Computed values

| Formula | Symmetry | expt. | Method | Remark | Formation energy from the elements [eV per atom] |
|---|---|---|---|---|---|
| TiIrGe | Pnma | - | TM | - | -0.80 |
| MgSnPbTe3 | Imm2 | - | vdW-DF2 | - | -0.52 |
| HfLi2S2Se | C2/m | - | PET-OMAD-S (machine-learned potential) | - | -1.40 |
| Nb2N | I4_1/amd | Nb2N (phase not stated): formation enthalpy -248.6 kJ/mol (298 K) | DFT-LDA | - | -1.10 |
| V2Fe3Ni3 | Pmmm | - | PET-OMat-S (machine-learned potential) | - | -0.17 |
| GeSe | Pmma | GeSe (Pnma): formation enthalpy -50.3 kJ/mol (298.15 K) | r2SCAN+rVV10 | - | -0.19 |
| IrCr3N | Pm-3m | - | PET-OMat-S (machine-learned potential) | - | -0.34 |
| ScBi2TiO6 | R3 | - | DFT (r2SCAN) | - | -2.35 |
| AgPdNb | I4mm | - | rMS-RPBEl | - | -0.04 |
| ZnAu2SiS2Te2 | C2 | - | PET-MAD-S 1.6 (machine-learned potential) | - | -0.29 |
| NiCo2Cu | I-4m2 | - | PET-OMat-S (machine-learned potential) | - | 0.09 |
| V2MnAl | P42/mmc | - | DFT-LDA | - | -0.23 |
| CuCoPtSc | Pmmm | - | optB88-vdW | doubtful: it includes the strain energy of another functional's geometry | -0.55 |
| SnGeS4 | P-42c | - | MACE-MPA-0 (machine-learned potential) | - | -0.31 |
| Sr2CaIn2As4 | C2/m | - | vdW-DF | doubtful: it includes the strain energy of another functional's geometry | -0.86 |
| CsCN | Pmmn | CsCN (Pm-3m): formation enthalpy -27 kcal/mol (298 K) | WC | - | -0.26 |
| W3C | Pnma | - | PET-OMat-S (machine-learned potential) | - | 0.17 |
| In4GaAsP4 | R3m | - | DFT (r2SCAN) | - | -0.38 |
| VNbTi2Si4 | Pmmm | - | DFT (r2SCAN) | - | -0.43 |
| PtNi3Ti3As4 | Cm | - | BEEF-vdW | doubtful: it includes the strain energy of another functional's geometry | -0.60 |
| TiSe2 | P6_3/mmc | - | r2SCAN+rVV10 | doubtful: it includes the strain energy of another functional's geometry | -1.17 |
| Na2LiMoO3F3 | R3 | - | optB88-vdW | doubtful: it includes the strain energy of another functional's geometry | -2.74 |
| MgAs2O6 | P-42_1m | - | SCAN | - | -1.67 |
| SnCsS3 | P-1 | - | DFT (r2SCAN) | - | -0.87 |
| AuCaO2 | Cmmm | - | hybrid DFT (HSE06) | doubtful: it includes the strain energy of another functional's geometry | -1.47 |
| MgAsF5 | Immm | - | PET-MAD-S 1.6 (machine-learned potential) | - | -2.70 |
| AuAgCl5 | C2/m | - | SevenNet-0 (machine-learned potential) | doubtful: it relaxed to a cell whose proportions differ from the given one's by over 8% | -0.38 |
| Fe2RuSr3O9 | P-3m1 | - | DFT (r2SCAN) | - | -2.25 |
| GaSeO | P1 | - | DFT (PBEsol) | - | -1.05 |
| YCa2O3 | P-3m1 | - | DFT-LDA | doubtful: it includes the strain energy of another functional's geometry | -3.29 |
| Gd3S2F4 | I4/mmm | - | DFT (r2SCAN) | - | -3.48 |
| Fe5Pt4Co | P4/mmm | - | hybrid DFT (HSE06) | - | -0.49 |